DFT-r2SCAN run on Sc4Ir2Pt(10-11) surface (R-3m), slab thickness = 7.7 Å finished: average nearest-neighbour interatomic distance = 2.623 angstrom, extent of the slab's atomic coordinates along the surface normal = 6.725 angstrom, minimum interatomic distance = 2.547 angstrom
r²SCAN+rVV10 run on WMoSTe3 (P21/m), sheet, 1 layer finished: average nearest-neighbour interatomic distance = 2.562 angstrom, out-of-plane distance between the outermost atoms = 3.742 angstrom, lattice parameter a = 3.450 angstrom, length of lattice vector b = 5.954 angstrom
DFT-r2SCAN run on Sc3Zn4Al2(001) surface (C2/m), slab thickness = 14.5 Å finished: average nearest-neighbour interatomic distance = 2.630 angstrom, extent of the slab's atomic coordinates along the surface normal = 12.45 angstrom, minimum interatomic distance = 2.489 angstrom
DFT-r2SCAN run on Hf5N4 (I4/m), (100) surface, 10.6 Å film finished: average nearest-neighbour interatomic distance = 2.157 angstrom, extent of the slab's atomic coordinates along the surface normal = 9.877 angstrom, minimum interatomic distance = 2.069 angstrom
DFT-PBEsol run on V2Ga, (110) film, about 11 Å thick, with Al for the outermost Ga finished: average nearest-neighbour interatomic distance = 2.506 angstrom, out-of-plane distance between the outermost atoms = 9.271 angstrom, distance from a substituted site to the nearest host atom in the film = 2.663 angstrom
DFT-r2SCAN run on WCoGe(10-10) surface (P-62m), slab thickness = 5.2 Å finished: average nearest-neighbour interatomic distance = 2.454 angstrom, extent of the slab's atomic coordinates along the surface normal = 4.059 angstrom, minimum interatomic distance = 2.402 angstrom
DFT-PBEsol run on Rb4BeP2, (11-20)-oriented slab, ~9 Å thick, indexed on the ordered crystal's axes, outermost Be replaced by Mg finished: average nearest-neighbour interatomic distance = 2.827 angstrom, out-of-plane distance between the outermost atoms = 6.603 angstrom, distance from a substituted site to the nearest host atom in the film = 2.371 angstrom
r²SCAN+D3(BJ) run on AsP (R-3m), two-dimensional structure, 2 layers thick finished: average nearest-neighbour interatomic distance = 2.367 angstrom, out-of-plane distance between the outermost atoms = 6.163 angstrom, mean interlayer distance = 4.864 angstrom
HSE06+D3 run on PbZnTe2 (R3m), two-dimensional structure, 3 layers thick finished: average nearest-neighbour interatomic distance = 2.776 angstrom, out-of-plane distance between the outermost atoms = 22.46 angstrom, mean interlayer distance = 8.650 angstrom
DFT-HSE06 run on Li2ZrO3 (lithium zirconate) (Cmmm), (010) surface plane, slab thickness = 9.5 Å finished: average nearest-neighbour interatomic distance = 2.011 angstrom, extent of the slab's atomic coordinates along the surface normal = 7.465 angstrom, minimum interatomic distance = 1.902 angstrom
DFT-r2SCAN run on ZrPdAg(11-20) surface (P6_3/mmc), slab thickness = 7.1 Å finished: average nearest-neighbour interatomic distance = 2.714 angstrom, extent of the slab's atomic coordinates along the surface normal = 4.699 angstrom, minimum interatomic distance = 2.682 angstrom
DFT-HSE06 run on HfO2 (Pbcn), (100) surface, 9.8 Å film finished: average nearest-neighbour interatomic distance = 1.996 angstrom, extent of the slab's atomic coordinates along the surface normal = 9.463 angstrom, minimum interatomic distance = 1.913 angstrom
DFT-PBEsol run on PbFCl-type NdSF(100) surface, slab thickness = 9.7 Å finished: average nearest-neighbour interatomic distance = 2.527 angstrom, extent of the slab's atomic coordinates along the surface normal = 9.734 angstrom, minimum interatomic distance = 2.267 angstrom
DFT-HSE06 run on ordered Mg0.25Zn0.75S(010) surface (Cm), slab thickness = 7.7 Å finished: average nearest-neighbour interatomic distance = 2.299 angstrom, extent of the slab's atomic coordinates along the surface normal = 6.228 angstrom, minimum interatomic distance = 2.250 angstrom
DFT-r2SCAN run on Nb3V3Pt2(10-10) surface (R32), slab thickness = 8.1 Å finished: average nearest-neighbour interatomic distance = 2.521 angstrom, extent of the slab's atomic coordinates along the surface normal = 6.791 angstrom, minimum interatomic distance = 2.375 angstrom
DFT-HSE06 run on CsRb2LaF6(010) surface (C2/m), slab thickness = 7.0 Å finished: average nearest-neighbour interatomic distance = 2.441 angstrom, extent of the slab's atomic coordinates along the surface normal = 5.041 angstrom, minimum interatomic distance = 2.261 angstrom